DFT results

Within DFT (PBEsol), tetragonal Ta5Mn4Ni (space group P4/mmm) (at p = 16 GPa) is found to have a V/N of 13.1 Å3/atom.